Simulation summary

Compound & Space group & System & Functional & Remark & Result \\
\hline
Y$_4$Te$_3$S$_4$ & C2/m, #12 & - & PET-OMat-S (machine-learned potential) & - & G$_{VRH}$ 22.07 GPa; Hill Young's modulus E$_H$ 57.46 GPa; ν$_H$ 0.302; speed of sound (longitudinal, polycrystalline) 4.076 km/s; v$_t$ (polycrystal) 2.172 km/s; θ$_D$ from the mean sound velocity 238.0 K \\
LaRuSbO$_6$ & P312, #149 & - & optPBE-vdW & - & G$_{VRH}$ 50.00 GPa; Hill Young's modulus E$_H$ 133.3 GPa; C$_{11}$ 232.8 GPa; C$_{12}$ 125.4 GPa; C$_{13}$ 93.39 GPa; C$_{33}$ 151.6 GPa \\
AsSbSTe2 & Cm & - & PET-OMat-S (machine-learned potential) & doubtful: it relaxed to a cell whose proportions differ from the given one's by over 8% & G$_{VRH}$ 6.80 GPa; Hill Young's modulus E$_H$ 17.89 GPa; ν$_H$ 0.316; speed of sound (longitudinal, polycrystalline) 2.170 km/s; v$_t$ (polycrystal) 1.125 km/s; θ$_D$ from the mean sound velocity 120.8 K \\
ordered CoSi$_{0.5}$Ge$_{0.5}$ & P2$_1$, #4 & - & GGA-PBEsol & - & G$_{VRH}$ 105.0 GPa; Hill Young's modulus E$_H$ 270.3 GPa; ν$_H$ 0.287; speed of sound (longitudinal, polycrystalline) 6.591 km/s; v$_t$ (polycrystal) 3.605 km/s; θ$_D$ from the mean sound velocity 534.5 K \\
Ba2Ag2ZnO2Se2 & I4/mmm & - & SevenNet-0+D3(BJ) (machine-learned potential) & - & G$_{VRH}$ 27.89 GPa; Hill Young's modulus E$_H$ 73.08 GPa; C$_{11}$ 108.7 GPa; C$_{12}$ 70.25 GPa; C$_{13}$ 46.79 GPa; C$_{33}$ 66.45 GPa \\
BeZn$_2$SSe$_2$ & Imm2, #44 & - & PET-OMAD-S (machine-learned potential) & - & G$_{VRH}$ 35.39 GPa; Hill Young's modulus E$_H$ 91.10 GPa; ν$_H$ 0.287; speed of sound (longitudinal, polycrystalline) 5.021 km/s; v$_t$ (polycrystal) 2.744 km/s; θ$_D$ from the mean sound velocity 338.9 K \\
Hg$_3$Mg$_5$S$_7$Se & P3m1, #156 & - & PET-MAD-S 1.6 (machine-learned potential) & - & G$_{VRH}$ 17.09 GPa; Hill Young's modulus E$_H$ 46.46 GPa; C$_{11}$ 78.64 GPa; C$_{12}$ 47.47 GPa; C$_{13}$ 39.02 GPa; C$_{33}$ 86.70 GPa \\
C$_{16}$H$_4$F$_6$P$_2$O$_2$ & P-1, #2 & - & rVV10 & - & G$_{VRH}$ 6.25 GPa; Hill Young's modulus E$_H$ 16.64 GPa; ν$_H$ 0.331 \\
Sr$_2$ZrTiN$_4$ & P4mm, #99 & - & r²SCAN & - & G$_{VRH}$ 52.29 GPa; Hill Young's modulus E$_H$ 137.3 GPa; C$_{11}$ 174.7 GPa; C$_{12}$ 137.0 GPa; C$_{13}$ 77.62 GPa \\
La2FeAlO6 & P4/mmm & - & GGA-PBEsol & doubtful & G$_{VRH}$ 119.8 GPa; Hill Young's modulus E$_H$ 301.8 GPa; C$_{11}$ 370.6 GPa; C$_{12}$ 128.1 GPa; C$_{13}$ 136.0 GPa; C$_{33}$ 342.6 GPa \\
MgRh$_2$S$_4$ & Fd-3m, #227 & constrained to the MnRh$_2$S$_4$ lattice & r²SCAN & - & G$_{VRH}$ 36.50 GPa; Hill Young's modulus E$_H$ 99.65 GPa; C$_{11}$ 155.0 GPa; C$_{12}$ 107.1 GPa; C$_{44}$ 48.40 GPa \\
CdGd$_3$O & R-3m, #166 & - & SevenNet-0 (machine-learned potential) & - & G$_{VRH}$ 26.71 GPa; Hill Young's modulus E$_H$ 70.62 GPa; C$_{11}$ 100.0 GPa; C$_{12}$ 46.89 GPa; C$_{13}$ 51.21 GPa; C$_{33}$ 95.45 GPa \\
CsMgP & P4/nmm, #129 & - & MACE-MPA-0 (machine-learned potential) & - & G$_{VRH}$ 15.04 GPa; Hill Young's modulus E$_H$ 37.46 GPa; C$_{11}$ 67.03 GPa; C$_{12}$ 12.35 GPa; C$_{13}$ 14.88 GPa; C$_{33}$ 24.78 GPa \\
CsLaTe$_2$ & P6$_3$/mmc, #194 & - & MACE-MPA-0 (machine-learned potential) & - & G$_{VRH}$ 14.43 GPa; Hill Young's modulus E$_H$ 36.65 GPa; C$_{11}$ 48.59 GPa; C$_{12}$ 16.99 GPa; C$_{13}$ 15.64 GPa; C$_{33}$ 45.18 GPa \\
Fr2AsOF5 & I4mm & - & LDA & - & G$_{VRH}$ 6.59 GPa; Hill Young's modulus E$_H$ 18.09 GPa; C$_{11}$ 32.67 GPa; C$_{12}$ 18.87 GPa; C$_{13}$ 19.37 GPa \\
BaSrIn$_2$P$_2$ & P-3m1, #164 & - & LDA & - & G$_{VRH}$ 25.28 GPa; Hill Young's modulus E$_H$ 65.03 GPa; C$_{11}$ 90.47 GPa; C$_{12}$ 31.55 GPa; C$_{13}$ 38.54 GPa; C$_{33}$ 62.57 GPa \\
HfTi2Ta2N5 & R-3m & - & PET-OMat-S (machine-learned potential) & - & G$_{VRH}$ 117.3 GPa; Hill Young's modulus E$_H$ 309.0 GPa; C$_{11}$ 422.8 GPa; C$_{12}$ 178.7 GPa; C$_{13}$ 235.4 GPa; C$_{33}$ 388.9 GPa \\
LiBa$_2$CuO$_4$ & P4/mmm, #123 & - & GGA-PBEsol & - & G$_{VRH}$ 40.21 GPa; Hill Young's modulus E$_H$ 105.2 GPa; C$_{11}$ 182.5 GPa; C$_{12}$ 35.54 GPa; C$_{13}$ 52.84 GPa \\
Ge$_4$SSe$_2$Te & P4/mmm, #123 & - & GGA-PBEsol & - & G$_{VRH}$ 40.19 GPa; Hill Young's modulus E$_H$ 99.62 GPa; C$_{11}$ 120.3 GPa; C$_{12}$ 61.85 GPa; C$_{13}$ 6.25 GPa; C$_{33}$ 184.0 GPa \\
MgY$_2$Te$_4$ & R-3m, #166 & - & PET-MAD-S 1.6+D3(BJ) (machine-learned potential) & - & G$_{VRH}$ 17.25 GPa; Hill Young's modulus E$_H$ 42.94 GPa; C$_{11}$ 69.81 GPa; C$_{12}$ 17.13 GPa; C$_{13}$ 13.36 GPa; C$_{33}$ 37.27 GPa \\
Mg$_2$HgO$_3$ & P2/m, #10 & - & MACE-MPA-0 (machine-learned potential) & - & G$_{VRH}$ 39.71 GPa; Hill Young's modulus E$_H$ 107.9 GPa; ν$_H$ 0.358; speed of sound (longitudinal, polycrystalline) 5.041 km/s; v$_t$ (polycrystal) 2.371 km/s; θ$_D$ from the mean sound velocity 350.5 K \\
RbIn2GaI4 & P2/m & - & GGA-PBEsol & - & G$_{VRH}$ 6.87 GPa; Hill Young's modulus E$_H$ 18.12 GPa; ν$_H$ 0.320; speed of sound (longitudinal, polycrystalline) 2.373 km/s; v$_t$ (polycrystal) 1.221 km/s \\
HfW$_2$CrN$_2$ & P4mm, #99 & - & MACE-MPA-0 (machine-learned potential) & - & G$_{VRH}$ 103.9 GPa; Hill Young's modulus E$_H$ 278.1 GPa; C$_{11}$ 438.7 GPa; C$_{12}$ 278.2 GPa; C$_{13}$ 191.8 GPa; C$_{33}$ 395.4 GPa \\
CS$_2$ & P4$_2$/mnm, #136 & pressure: 0.5 GPa & PBEsol+D3(BJ) & - & G$_{VRH}$ 2.94 GPa; Hill Young's modulus E$_H$ 8.12 GPa; C$_{11}$ 12.26 GPa; C$_{12}$ 11.56 GPa; C$_{13}$ 9.07 GPa \\